Computed values

## (1 1 0)-oriented tetragonal Ti3Ru surface (P4/mmm), 6.4-Å-thick slab
WC results
DOS near EF (about ±0.2 eV): 1.117 states/eV per atom